Simulation summary

Within r²SCAN+rVV10, the band of the O-H stretch of hydrogen-bonded OH bonded to Si (the lower in wavenumber of 2 such; one mode per cell) at the reacting site before the step O-H* + SiMe3(NC4H8) → O-SiMe2(NC4H8)* + CH4 on a-SiO₂ (4.1 OH/nm²) (cell area 1.5 nm²) (remark: one small patch, and a learned potential made the glass) is found to have an avg. bond length (stretching bonds) of 0.973 Å, a bond-parallel Cartesian force constant k∥ between the two bonded atoms of 42.7 eV/Å² and a hydrogen-to-oxygen distance in the hydrogen bond of 1.70 Å.